MS0 run on SrHfPt (space group P4/nmm), (100) face, 7.0 Å slab finished: density of states within about 0.2 eV of the Fermi level = 1.251 states/eV per atom
DFT-HSE06 run on TaNb2Mo5 (space group I4/mmm), (100) face, 6.7 Å slab (remark: doubtful: it includes the strain energy of another functional's geometry) finished: surface energy = 3.18 J/m2
PET-OMat-S (machine-learned potential) run on Y6GaSb2 (space group P-62m), (10-10) surface, 21.2 Å film finished: surface energy = 0.78 J/m2
DFT-HSE06 run on RbMg3CdP3 (space group Pmm2) finished: volume = 24.7 Å³/atom
MACE-MPA-0 (machine-learned potential) run on Sr2Zn6Ga3 (space group P-62m) finished: shear modulus (Hill average) = 21.50 GPa, Young's modulus (Hill average) = 55.14 GPa, elastic constant C11 = 75.00 GPa, elastic constant C12 = 29.59 GPa, elastic constant C13 = 24.30 GPa, elastic constant C33 = 73.97 GPa
SCAN+rVV10 run on NbRh (space group Pmma), Hf(Nb) defect (site 2 of 2), on 1 of 12 sublattice sites finished: density of states within about 0.4 eV of the Fermi level = 0.832 states/eV per atom
DD-r²SCANH run on delafossite YCuO2 (space group R-3m), Si(O) defect, dopant: Si, 3.12% finished: calculated widest gap near the Fermi level = 2.662 eV, calculated gap between filled and empty levels = 2.662 eV, net spin moment of the cell = 2 μB, largest spin moment on one atom = 0.375 μB; vs expt.: undoped YCuO2 (phase not stated): optical gap = 3.5 eV
PET-OMat-S (machine-learned potential) run on ScZr5Ru4 (space group P4/mmm), (110) face, 9.2 Å slab finished: surface energy = 1.57 J/m2
DFT-r2SCAN run on TiTaW2 (space group F-43m), (110) face, 6.7 Å slab finished: mean distance to the nearest neighbour = 2.700 Å, distance between the film's outermost nuclei = 4.603 Å, shortest distance between two atoms = 2.658 Å
rev-vdW-DF2 run on Ba2CuO4 (space group I4/mmm), (001) face, 12.8 Å slab finished: calculated band gap = 0.00 eV
r²SCAN+SOC run on Pt2Ge (space group P31m) finished: density of states within about 0.4 eV of the Fermi level = 0.244 states/eV per atom
DFT-PBEsol run on Mn3Rh2Pt (space group P-3m1) finished: elastic constant C13 = 124.2 GPa, elastic constant C33 = 352.4 GPa, elastic constant C44 = 79.96 GPa, largest spin moment on one atom = 3.704 μB, Poisson's ratio (Hill average) = 0.306, longitudinal speed of sound in a polycrystal = 5.297 km/s
DFT-r2SCAN run on pyroxene SrCoGe2O6, (001) face, 5.3 Å slab finished: electron affinity = 3.63 eV
DFT-HSE06 run on Ti2MoAl (space group P4/mmm), (110) face, 9.1 Å slab finished: work function = 4.71 eV
DFT-PBEsol run on MnAu3 (space group I4/mmm), (100) face, 8.0 Å slab finished: calculated band gap = 0.00 eV
DFT-PBEsol run on RbCuO (space group I4/mmm), Sr(Rb) defect, on 1 of 12 sublattice sites finished: calculated widest gap near the Fermi level = 1.044 eV, calculated gap between filled and empty levels = 0.000 eV
r²SCAN+rVV10 run on NbWMo2Se8 (space group Cm), neutral V(Se) defect (site 4 of 8), calculated in a cell of 24 atoms finished: density of states within about 0.4 eV of the Fermi level = 0.376 states/eV per atom
DFT-r2SCAN run on AgZn2AlO4 (space group I-42m), F(O) defect, on 1 of 20 sublattice sites finished: substitution energy = -0.12 eV
DFT-HSE06 run on Pt3NiO8 (space group R-3m), two-dimensional structure, 2L finished: mean electron effective mass = 3.66 m_e
r²SCAN+rVV10 run on Mg2SnSiP4 (space group I-4), (100) face, 14.5 Å slab finished: ionization energy = 5.13 eV
TM run on InGa3AlN5 (space group Imm2), neutral V(In) defect, calculated in a cell of 50 atoms finished: net spin moment of the cell = 3.002 μB, largest spin moment on one atom = 0.486 μB
DFT-PBEsol run on Ni3Pt5Si4 (space group I-42m) finished: volume = 14.1 Å³/atom
vdW-DF3-opt1 run on MoPd5CuAg (space group Fmm2) (remark: doubtful: it includes the strain energy of another functional's geometry) finished: energy of mixing from MoPd5Ag2 and MoPd5Cu2 in the I4/mmm structure = 18.59 meV/atom
HISS run on Co3Cu (space group R-3m), (11-20) face, 4.9 Å slab (remark: doubtful: the cells may be in different spin or electronic states, so their differences needn't come from the stated change) finished: density of states within about 0.2 eV of the Fermi level = 0.279 states/eV per atom, spin polarisation near the Fermi level = 13.06 %, largest spin moment on one atom = 2.305 μB